Computed values

At the r²SCAN with hybrid band edges level, amorphous Mg0.7In0.3O1.15 on Ge (remark: a learned potential made the glass; this method failed its lab check) shows a ΔEc (Mg0.7In0.3O1.15 relative to Ge) of 0.277 eV and a ΔEv (hole barrier) of 3.152 eV. At the r2SCAN meta-GGA level, interfacial N occupying an Ge-or-Si site in the CoSi2(001)/Si0.5Ge0.5(001) contact (incorporated dose: 0.81x10^14 at/cm2) (remark: another sort of site lies lower; the contact is strongly strained; an idealized interface; this method failed its lab check) shows an E(solute at interface) − E(solute in bulk Si0.5Ge0.5) of -2.75 eV and an E(solute at interface) − E(solute in bulk CoSi2) of -4.21 eV. At the r²SCAN+rVV10 level, the hexagonal Ta3AlC2(0001)/cubic GaN(111)A interface (remark: this method failed a lab check: work of separation) shows a work of separation of 4.57 J m⁻². According to r²SCAN+rVV10 with HSE06 band edges, orthorhombic AuSn4(010) on a cubic ErAuSn(100) substrate (remark: this method failed a lab check: a barrier's change between two metals on one substrate; 4f levels left out) has a ΦBn of -0.02 eV and a ΦBp of 0.05 eV. According to HSE06 with spin–orbit coupling, In0.1875Al0.25Ga0.5625As/GaAs on GaAs(001) has a conduction band offset (GaAs relative to In0.1875Al0.25Ga0.5625As) of -0.061 eV, a valence band offset (In0.1875Al0.25Ga0.5625As relative to GaAs) of -0.064 eV, a theoretical bandgap of In0.1875Al0.25Ga0.5625As of 1.429 eV and a theoretical bandgap of GaAs of 1.304 eV. According to r2SCAN meta-GGA, RuAl on ZnO(0001) has an interface energy E_int of 0.46 J m⁻². According to r²SCAN+rVV10 with HSE06 band edges, tetragonal AlGaAs2(100) [zincblende (110)] on top of cubic CeO2(110) has a valence band offset (AlGaAs2 relative to CeO2) of 2.56 eV and a conduction band offset (AlGaAs2 relative to CeO2) of 0.83 eV. At the r²SCAN with HSE06 band edges level, Si(110) covered by Rh2P (remark: this method failed its lab check) shows a ΦBn of 0.64 eV and a ΦBp of 0.47 eV. At the r²SCAN+rVV10 level, the hexagonal Hf5Si3(10-10)/cubic Dy2O3(110) interface (remark: this method failed a lab check: work of separation) shows a work of separation of 2.19 J m⁻². According to r²SCAN+rVV10 with HSE06 band edges, the Re(0001)/X1 oxyorthosilicate-type La2SiO5(−101) interface has a ΦBn of 2.38 eV. According to HSE06 hybrid DFT, Zn in place of Ge or Si at the interface of Ge on Si(111) (1.95×10¹⁴ per cm²) has a dopant segregation energy (interface minus Si bulk) of -0.91 eV, a dopant segregation energy (interface minus Ge bulk) of 0.10 eV and a partitioning energy (bulk Ge minus bulk Si) of -1.00 eV. According to HSE06 with spin–orbit coupling, Al0.3125Ga0.6875N/In0.125Ga0.875N on Mg0.0625Zn0.9375O(0001) (remark: this method failed a lab check: barrier for holes) has a valence band offset (Al0.3125Ga0.6875N relative to In0.125Ga0.875N) of -0.244 eV. According to r²SCAN+rVV10 with HSE06 band edges, SnSe on BiOI (remark: unreliable, as it has next to no gap; this method failed a lab check: barrier for holes) has a valence band offset (BiOI relative to SnSe) of -2.111 eV. According to r²SCAN+rVV10, the cubic Ir(100)/monoclinic Ga2O3(100) interface (remark: this method failed a lab check: work of separation) has a work of separation of 1.12 J m⁻². According to r²SCAN+rVV10, the cubic TbZn(110)/tetragonal NbGa3(112) interface has a work of separation of 2.71 J m⁻², a minimum distance across the interface d_min of 2.52 Å and a Φ(TbZn) − Φ(NbGa3) of -0.65 eV. At the r²SCAN+rVV10 level, the hexagonal Co(10-11)/tetragonal Cu2HgSiTe4(110) interface shows a minimum distance across the interface d_min of 2.45 Å and an interface dipole potential of 0.03 eV. At the dielectric-dependent PBE0 level, the amorphous Al0.9Ta0.1O1.6/1L MoS2 insulator-semiconductor interface (remark: a learned potential made the glass; this method failed its lab check) shows a theoretical forbidden gap width of the dielectric of 7.155 eV. At the r2SCAN meta-GGA level, crystalline W3ZrN4/amorphous HfO2, interfacial oxygen 7 nm⁻² (remark: a learned potential made the glass) shows a work function of the metal surface exposed by separating the interface of 5.495 eV. At the r2SCAN meta-GGA level, largely disordered NbNi/amorphous Al2O3, interfacial oxygen 2 nm⁻² (remark: a learned potential made the glass; this method failed its lab check) shows an effective work function (EWF) of 3.720 eV. According to r²SCAN with HSE06 band edges, InAlP2(001) covered by NbO (remark: this method failed its lab check) has a ΦBn of 1.19 eV and a ΦBp of 1.05 eV. At the r2SCAN meta-GGA level, substitutional B on the Al or Ga site at the Al0.25Ga0.75As/GaAs(001) heterointerface (incorporated dose: 1.56x10^14 at/cm2) shows an E(solute at interface) − E(solute in bulk GaAs) of -0.01 eV, an E(solute at interface) − E(solute in bulk Al0.25Ga0.75As) of 0.00 eV, a solute energy within Al0.25Ga0.75As referenced to that within GaAs of -0.01 eV and a change in the band discontinuities ΔEv and ΔEc (Al0.25Ga0.75As minus GaAs) of 0.00 eV. At the HSE06 with spin–orbit coupling level, Zn0.75Cd0.25S0.8125Te0.1875/Al0.875Ga0.125As0.9375Sb0.0625 on GaAs(110) shows a valence band offset (Zn0.75Cd0.25S0.8125Te0.1875 relative to Al0.875Ga0.125As0.9375Sb0.0625) of -0.685 eV, a theoretical bandgap of Zn0.75Cd0.25S0.8125Te0.1875 of 2.070 eV and a theoretical bandgap of Al0.875Ga0.125As0.9375Sb0.0625 of 1.759 eV. At the r²SCAN+rVV10 level, the cubic Nb3Au(110)/cubic TiPtGe(110) interface shows a minimum distance across the interface d_min of 2.63 Å and an interface dipole potential of 0.00 eV. According to r²SCAN+rVV10 with HSE06 band edges, cubic ZrMo2(111) on a trigonal HfS2(0001) substrate (remark: this method failed a lab check: a barrier's change between two metals on one substrate) has a ΦBn of 0.27 eV and a ΦBp of 1.57 eV. According to r²SCAN+rVV10, the cubic ThP(100)/cubic ScAuSn(100) interface has a minimum distance across the interface d_min of 2.47 Å and an interface dipole potential of -1.25 eV. According to r²SCAN with hybrid band edges, the amorphous Si0.9Ba0.1O1.38N0.35/GaN insulator-semiconductor interface (remark: a learned potential made the glass; this method failed a lab check: barrier for electrons) has a ΔEc (Si0.9Ba0.1O1.38N0.35 relative to GaN) of 3.612 eV. At the r2SCAN meta-GGA level, Al impurity on the Ga site at the Au(001)/GaAs(001) interface (incorporated dose: 1.56x10^14 at/cm2) (remark: an idealized interface; this method failed its lab check on Si and Ge) shows an E(solute at interface) − E(solute in bulk GaAs) of -0.14 eV and an n-type SBH modulation by the interfacial dopant, relative to the undoped contact of 0.03 eV. According to r²SCAN with HSE06 band edges, Ni3Ge on AlAs(001) (remark: this method failed its lab check) has a ΦBn of 1.07 eV and a ΦBp of 0.93 eV. At the HSE06 with spin–orbit coupling level, GaN/In0.1875Al0.4375Ga0.375N grown on GaN(0001) shows a conduction band offset (In0.1875Al0.4375Ga0.375N relative to GaN) of -0.026 eV, a theoretical bandgap of GaN of 3.223 eV and a theoretical bandgap of In0.1875Al0.4375Ga0.375N of 3.272 eV. At the r²SCAN+rVV10 level, the Pt(111)/TiO2(100) (rutile type) interface shows an interfacial distance of 1.95 Å. According to r²SCAN+rVV10 with HSE06 band edges, orthorhombic BaZnOS(010) on top of tetragonal InGaP2(001) [zincblende (100)] has a valence band offset (BaZnOS relative to InGaP2) of -1.40 eV and a conduction band offset (BaZnOS relative to InGaP2) of 0.20 eV. According to r2SCAN meta-GGA, crystalline W3Al/amorphous HfO2 (remark: a learned potential made the glass; this method failed its lab check) has an effective work function (EWF) of 3.899 eV.